DFT results

Al21Si2P10As9 in P3, trigonal, long dopant–dopant distance by DFT-PBEsol (remark: doubtful) => defect–defect interaction energy (negative if attractive) -0.051 eV
SrZn2 in P6_3/mmc, hexagonal, (10-10) surface plane, 5.0 Å slab by SOGGA => work function φ 2.44 eV
PtNi3 in R-3m, (11-20) surface, 5.2 Å film by DFT-r2SCAN (remark: doubtful: the cell isn't fully relaxed) => net magnetic moment μ 0.69 μ_B/atom
TiMo2Pt in P4_2/mmc, tetragonal, V_Ti⁰ defect, 32-atom supercell by DFT-r2SCAN => mean outward displacement of first-shell atoms from the defect site -0.048 Å, maximum displacement of a host atom from its unrelaxed position 0.278 Å
Rh3Cu7 in C2/m, monoclinic, (110) surface plane, 7.0 Å slab by WC => work function φ 4.61 eV
Ta2WGe3Si3 in C2 by BEEF-vdW => density of states N(E) averaged over approximately EF ± 0.4 eV 0.301 states/eV per atom
HP2-SiS2 in P21/c, Li substituting for Si (site 2 of 3), 1 in 12 by DFT-HSE06 (remark: doubtful: it includes the strain energy of another functional's geometry) => substitutional energy 1.76 eV
Ti3Cu2O in P4_132, cubic, (001) surface plane, 10.0 Å slab by DFT-r2SCAN => work function φ 3.83 eV
hexagonal zirconium monoxide in P-62m, hexagonal, P_O defect, substitution level 1/18 by DFT-PBEsol => density of states N(E) averaged over approximately EF ± 0.4 eV 0.108 states/eV per atom
tribarium silicate in P-43m, cubic, Al_Si defect, substitution level 1/4 by DFT-r2SCAN => net spin magnetic moment per cell 1 μ_B, highest spin magnetic moment among all atomic sites 0.234 μ_B
potassium hexafluoroosmate(V) in R-3, rhombohedral, (11-20) surface plane, 11.3 Å slab by DFT-r2SCAN => ionization potential 7.93 eV
Sc6NbO12 in R-3, neutral O vacancy (3-fold site), 38-atom cell, from the pure elements by DFT-r2SCAN => E_form -1.10 eV